{"compound": "ZrTiC2", "space_group": "R-3m", "system": "neutral O_i defect, 28-atom cell", "method": "DFT-PBE", "largest host-atom relaxation distance [Å]": 0.222}
{"compound": "LaYTa2O8", "space_group": "P2", "system": "neutral Ta_i defect, 24-atom cell", "method": "DFT-PBEsol", "largest host-atom relaxation distance [Å]": 0.311}